Relaxed structures from a DFT study of the etch step (*Si)(*SiF)2SiF + H2O(g) → (*Si)(*SiF)2Si(OH) + HF(g) (H2O replacing F) on Si(110), with one F on each top Si atom

They can include metastable forms, forms that only their symmetry keeps from distorting, and reference structures, such as a clean host or a free molecule. Many lattices were held, and may come from another functional. Learned potentials proposed many of the starting structures, and made any amorphous part.

A slab (12 F, 14 H, 1 O and 60 Si atoms), relaxed in r2SCAN+rVV10 with the first 24 atoms held:
87
Lattice="11.531 0 0 0 10.8715 0 0 0 25" pbc="T T F"
H 0 0.874 6
H 3.844 0.874 6
H 7.687 0.874 6
H 1.922 3.203 6
H 5.766 3.203 6
H 9.609 3.203 6
H 0 6.309 6
H 3.844 6.309 6
H 7.687 6.309 6
H 1.922 8.639 6
H 5.766 8.639 6
H 9.609 8.639 6
Si 0 0 7.214
Si 3.844 0 7.214
Si 7.687 0 7.214
Si 1.922 4.077 7.214
Si 5.766 4.077 7.214
Si 9.609 4.077 7.214
Si 0 5.436 7.214
Si 3.844 5.436 7.214
Si 7.687 5.436 7.214
Si 1.922 9.513 7.214
Si 5.766 9.513 7.214
Si 9.609 9.513 7.214
Si -0.001 1.356 9.129
Si 3.845 1.356 9.129
Si 7.688 1.357 9.127
Si 1.922 2.716 9.128
Si 5.765 2.713 9.119
Si 9.61 2.714 9.123
Si 0 6.798 9.124
Si 3.844 6.798 9.125
Si 7.688 6.798 9.124
Si 1.922 8.155 9.126
Si 5.766 8.155 9.129
Si 9.609 8.156 9.13
Si 1.923 4.085 11.039
Si 5.768 4.084 11.022
Si 9.606 4.082 11.029
Si 3.847 5.436 11.039
Si 7.687 5.438 11.036
Si 11.528 5.434 11.038
Si 1.923 9.518 11.04
Si 3.848 10.869 11.05
Si 7.687 10.866 11.044
Si 11.528 10.867 11.049
Si 5.769 9.507 11.055
Si 9.605 9.506 11.057
Si 5.769 2.742 12.941
Si 9.605 2.731 12.947
Si 1.925 8.148 12.947
Si 0 1.368 12.959
Si 3.849 1.369 12.962
Si 7.684 1.364 12.954
Si 1.923 2.731 12.958
Si 7.687 6.736 12.991
Si 3.852 6.79 12.962
Si 11.529 6.794 12.954
Si 5.786 8.143 12.976
Si 9.592 8.139 12.976
Si 7.69 0.004 14.881
Si 1.921 4.091 14.886
Si 5.754 4.071 14.89
Si 9.62 4.075 14.881
Si -0.001 5.432 14.873
Si 3.844 5.43 14.889
Si 1.922 9.513 14.861
Si 5.767 9.53 14.891
Si 9.613 9.529 14.886
Si 0.008 10.865 14.873
Si 3.837 10.864 14.876
Si 7.686 5.399 14.974
F 5.664 2.993 16.081
F 9.726 3.059 16.132
F 7.722 6.58 16.063
F 0.03 0.911 16.19
F 3.799 0.902 16.198
F 7.705 0.967 16.177
F 1.912 3.14 16.18
F 3.849 6.387 16.18
F 11.505 6.376 16.176
F 1.92 8.568 16.162
F 5.751 8.612 16.207
F 9.633 8.626 16.215
O 7.545 4.358 17.402
H 7.704 3.412 17.51
H 8.176 4.8 17.981

A slab (12 F, 14 H, 1 O and 60 Si atoms), relaxed in r2SCAN+rVV10 with the first 24 atoms held:
87
Lattice="11.531 0 0 0 10.8715 0 0 0 25" pbc="T T F"
H 0 0.874 6
H 3.844 0.874 6
H 7.687 0.874 6
H 1.922 3.203 6
H 5.766 3.203 6
H 9.609 3.203 6
H 0 6.309 6
H 3.844 6.309 6
H 7.687 6.309 6
H 1.922 8.639 6
H 5.766 8.639 6
H 9.609 8.639 6
Si 0 0 7.214
Si 3.844 0 7.214
Si 7.687 0 7.214
Si 1.922 4.077 7.214
Si 5.766 4.077 7.214
Si 9.609 4.077 7.214
Si 0 5.436 7.214
Si 3.844 5.436 7.214
Si 7.687 5.436 7.214
Si 1.922 9.513 7.214
Si 5.766 9.513 7.214
Si 9.609 9.513 7.214
Si 0.008 1.36 9.123
Si 3.841 1.354 9.148
Si 7.68 1.369 9.113
Si 1.924 2.722 9.142
Si 5.757 2.718 9.123
Si 9.614 2.707 9.113
Si 0.007 6.797 9.122
Si 3.84 6.789 9.129
Si 7.685 6.796 9.126
Si 1.928 8.159 9.128
Si 5.758 8.152 9.12
Si 9.611 8.153 9.127
Si 0.013 0.009 11.043
Si 7.674 0.006 11.018
Si 5.758 4.069 11.044
Si 9.621 4.067 11.019
Si 0.003 5.429 11.03
Si 3.833 5.418 11.041
Si 7.697 5.407 11.024
Si 1.936 9.529 11.039
Si 5.753 9.521 11.028
Si 9.605 9.548 11.021
Si 3.846 0.028 11.106
Si 1.92 4.055 11.088
Si 7.685 1.376 12.924
Si 9.621 2.717 12.937
Si 7.717 6.781 12.919
Si 11.495 6.848 12.895
Si 5.78 8.087 12.882
Si 1.92 8.151 12.933
Si 9.589 8.212 12.938
Si 0.016 1.359 12.969
Si 5.755 2.73 12.979
Si 3.831 6.762 12.962
Si 3.843 1.337 13.1
Si 1.929 2.737 13.062
Si 9.624 4.103 14.831
Si 11.483 5.529 14.809
Si 5.833 9.4 14.794
Si 7.667 10.86 14.812
Si 5.805 4.132 14.883
Si 3.835 5.431 14.924
Si 7.723 5.455 14.858
Si 1.908 9.464 14.884
Si 9.609 9.556 14.891
Si 0.024 10.862 14.888
Si 1.836 4.175 14.965
Si 3.904 10.678 14.958
F 3.526 2.497 15.827
F 7.538 0.974 16.111
F 9.605 3.149 16.13
F 11.403 6.473 16.107
F 5.921 8.467 16.098
F 0.053 0.937 16.184
H 4.423 2.625 16.209
F 3.895 6.421 16.186
F 7.771 6.377 16.169
F 1.851 8.489 16.157
F 9.555 8.618 16.189
O 5.799 3.17 16.274
H 6.518 2.528 16.404
F 1.389 3.494 16.35
F 4.125 0.263 16.491

A slab (12 F, 14 H, 1 O and 60 Si atoms), relaxed in r2SCAN+rVV10 with the first 24 atoms held:
87
Lattice="11.531 0 0 0 10.8715 0 0 0 25" pbc="T T F"
H 0 0.874 6
H 3.844 0.874 6
H 7.687 0.874 6
H 1.922 3.203 6
H 5.766 3.203 6
H 9.609 3.203 6
H 0 6.309 6
H 3.844 6.309 6
H 7.687 6.309 6
H 1.922 8.639 6
H 5.766 8.639 6
H 9.609 8.639 6
Si 0 0 7.214
Si 3.844 0 7.214
Si 7.687 0 7.214
Si 1.922 4.077 7.214
Si 5.766 4.077 7.214
Si 9.609 4.077 7.214
Si 0 5.436 7.214
Si 3.844 5.436 7.214
Si 7.687 5.436 7.214
Si 1.922 9.513 7.214
Si 5.766 9.513 7.214
Si 9.609 9.513 7.214
Si 3.846 1.357 9.129
Si 7.687 1.358 9.125
Si 11.528 1.357 9.129
Si 1.922 2.715 9.128
Si 5.766 2.715 9.122
Si 9.609 2.715 9.122
Si -0.001 6.798 9.123
Si 3.844 6.798 9.124
Si 7.687 6.796 9.129
Si 1.922 8.156 9.124
Si 5.767 8.155 9.129
Si 9.608 8.155 9.129
Si 1.921 4.083 11.039
Si 5.768 4.082 11.03
Si 9.606 4.082 11.03
Si 3.845 5.434 11.036
Si 7.686 5.437 11.047
Si 11.528 5.435 11.035
Si 1.921 9.525 11.033
Si 3.851 10.868 11.049
Si 7.687 10.867 11.039
Si 11.523 10.868 11.05
Si 5.772 9.505 11.055
Si 9.603 9.505 11.055
Si 5.766 2.73 12.948
Si 9.606 2.731 12.949
Si 3.847 6.805 12.945
Si 11.526 6.805 12.943
Si 1.921 8.158 12.936
Si 3.844 1.363 12.965
Si 7.686 1.361 12.951
Si 11.529 1.363 12.966
Si 1.921 2.729 12.959
Si 7.686 6.722 13.015
Si 5.791 8.141 12.978
Si 9.583 8.14 12.976
Si 7.686 0.008 14.881
Si 1.918 4.102 14.876
Si 5.728 4.079 14.88
Si 9.64 4.08 14.88
Si 0.004 5.453 14.862
Si 3.833 5.452 14.865
Si 1.923 9.505 14.86
Si 5.767 9.527 14.893
Si 9.606 9.525 14.891
Si 0.008 10.854 14.88
Si 3.835 10.857 14.881
Si 7.684 5.37 15.009
F 5.553 3.057 16.124
F 9.817 3.058 16.124
F 7.687 6.52 16.119
F 0.041 0.893 16.202
F 3.796 0.898 16.202
F 7.685 0.994 16.16
F 1.917 3.158 16.176
F 3.846 6.398 16.163
F 11.523 6.4 16.16
F 1.925 8.553 16.153
F 5.754 8.605 16.206
F 9.613 8.602 16.203
H 6.932 3.531 17.543
O 7.684 4.131 17.466
H 8.453 3.555 17.554

A slab (12 F, 14 H, 1 O and 60 Si atoms), relaxed in r2SCAN+rVV10 with the first 24 atoms held:
87
Lattice="11.531 0 0 0 10.8715 0 0 0 25" pbc="T T F"
H 0 0.874 6
H 3.844 0.874 6
H 7.687 0.874 6
H 1.922 3.203 6
H 5.766 3.203 6
H 9.609 3.203 6
H 0 6.309 6
H 3.844 6.309 6
H 7.687 6.309 6
H 1.922 8.639 6
H 5.766 8.639 6
H 9.609 8.639 6
Si 0 0 7.214
Si 3.844 0 7.214
Si 7.687 0 7.214
Si 1.922 4.077 7.214
Si 5.766 4.077 7.214
Si 9.609 4.077 7.214
Si 0 5.436 7.214
Si 3.844 5.436 7.214
Si 7.687 5.436 7.214
Si 1.922 9.513 7.214
Si 5.766 9.513 7.214
Si 9.609 9.513 7.214
Si -0.001 1.355 9.129
Si 3.845 1.356 9.129
Si 7.687 1.357 9.127
Si 1.922 2.715 9.128
Si 5.765 2.714 9.12
Si 9.61 2.714 9.123
Si 0 6.798 9.125
Si 3.844 6.799 9.125
Si 7.688 6.799 9.123
Si 1.922 8.156 9.126
Si 5.766 8.156 9.129
Si 9.609 8.156 9.13
Si 1.923 4.084 11.039
Si 5.767 4.083 11.024
Si 9.606 4.082 11.03
Si 3.846 5.436 11.039
Si 7.687 5.437 11.035
Si 11.529 5.434 11.038
Si 1.923 9.519 11.041
Si 3.849 10.87 11.05
Si 7.687 10.867 11.044
Si 11.527 10.867 11.049
Si 5.769 9.507 11.055
Si 9.605 9.506 11.056
Si 5.768 2.743 12.945
Si 9.604 2.731 12.948
Si 1.924 8.149 12.948
Si 3.848 1.369 12.963
Si 7.683 1.364 12.956
Si 11.529 1.368 12.959
Si 1.922 2.731 12.958
Si 7.685 6.735 12.988
Si 3.851 6.79 12.96
Si 11.528 6.794 12.954
Si 5.785 8.143 12.975
Si 9.589 8.137 12.974
Si 7.69 0.002 14.882
Si 1.921 4.091 14.884
Si 5.754 4.073 14.893
Si 9.62 4.076 14.882
Si 3.844 5.431 14.887
Si 11.53 5.433 14.873
Si 1.922 9.513 14.862
Si 5.766 9.529 14.891
Si 9.611 9.526 14.884
Si 0.006 10.863 14.871
Si 3.837 10.864 14.877
Si 7.687 5.401 14.972
F 5.666 3 16.088
F 9.724 3.059 16.132
F 7.724 6.591 16.052
F 0.022 0.909 16.189
F 3.802 0.904 16.198
F 7.705 0.963 16.179
F 1.912 3.14 16.178
F 3.845 6.39 16.176
F 11.508 6.375 16.176
F 1.918 8.569 16.163
F 5.746 8.612 16.21
F 9.638 8.625 16.213
O 7.56 4.38 17.399
H 7.747 3.442 17.528
H 8.17 4.856 17.973

A slab (11 F, 13 H, 1 O and 60 Si atoms), relaxed in r2SCAN+rVV10 with the first 24 atoms held:
85
Lattice="11.531 0 0 0 10.8715 0 0 0 25" pbc="T T F"
H 0 0.874 6
H 3.844 0.874 6
H 7.687 0.874 6
H 1.922 3.203 6
H 5.766 3.203 6
H 9.609 3.203 6
H 0 6.31 6
H 3.844 6.31 6
H 7.687 6.31 6
H 1.922 8.639 6
H 5.766 8.639 6
H 9.609 8.639 6
Si 0 0 7.214
Si 3.844 0 7.214
Si 7.687 0 7.214
Si 1.922 4.077 7.214
Si 5.766 4.077 7.214
Si 9.609 4.077 7.214
Si 0 5.436 7.214
Si 3.844 5.436 7.214
Si 7.687 5.436 7.214
Si 1.922 9.513 7.214
Si 5.766 9.513 7.214
Si 9.609 9.513 7.214
Si 3.845 1.361 9.124
Si 7.688 1.359 9.128
Si 11.53 1.359 9.126
Si 1.921 2.716 9.125
Si 5.767 2.719 9.128
Si 9.61 2.718 9.127
Si 0 6.796 9.126
Si 3.844 6.796 9.125
Si 7.688 6.795 9.127
Si 1.921 8.154 9.128
Si 5.767 8.153 9.125
Si 9.609 8.154 9.127
Si 7.689 0.001 11.048
Si 1.922 4.08 11.038
Si 5.766 4.078 11.046
Si 9.61 4.079 11.043
Si 0.002 5.434 11.043
Si 3.844 5.434 11.038
Si 7.687 5.432 11.042
Si 1.92 9.517 11.043
Si 5.77 9.516 11.039
Si 9.608 9.511 11.046
Si 3.845 10.867 11.037
Si 11.528 10.869 11.042
Si 3.85 1.365 12.945
Si 5.771 8.148 12.949
Si 7.683 1.359 12.97
Si 11.529 1.357 12.958
Si 1.92 2.722 12.955
Si 5.767 2.738 12.977
Si 9.607 2.724 12.965
Si 0.006 6.787 12.966
Si 3.842 6.796 12.951
Si 7.688 6.775 12.97
Si 9.611 8.146 12.963
Si 1.925 8.165 12.966
Si 1.93 4.091 14.873
Si 5.749 4.064 14.943
Si 9.6 4.08 14.895
Si 3.848 5.438 14.87
Si 7.669 5.413 14.901
Si 11.528 5.419 14.891
Si 1.931 9.533 14.893
Si 5.777 9.507 14.871
Si 9.621 9.512 14.884
Si 0.005 10.869 14.884
Si 3.866 10.862 14.857
Si 7.698 10.851 14.886
F 7.693 0.892 16.206
F 0.01 0.95 16.177
F 3.928 0.972 16.153
F 1.98 3.129 16.164
F 9.615 3.115 16.178
F 0.009 6.376 16.181
F 3.825 6.391 16.164
F 7.686 6.386 16.178
F 1.936 8.592 16.192
F 5.758 8.567 16.172
F 9.623 8.567 16.181
O 5.812 3.161 16.308
H 5.126 2.506 16.493
